{"compound": "GeSi11", "space_group": "P-4m2", "method": "GFN1-xTB (tight binding)", "volume [Å³/atom]": 22.2}
{"compound": "K2NaNbO4", "space_group": "I-4, no. 82", "method": "HISS+SOC", "computed band gap [eV]": 6.29}
{"compound": "Pb2O3 (lead sesquioxide)", "space_group": "P2_1/c, no. 14", "system": "under 8 GPa", "method": "PBEsol", "remark": "doubtful", "mean electronic relative permittivity": 7.871, "long-wavelength refractive index (mean over directions)": 2.805}
{"compound": "Cu3NbS2Te2", "space_group": "Cmm2, no. 35", "method": "PBEsol", "remark": "without LO-TO splitting", "top optical phonon [cm-1]": 415}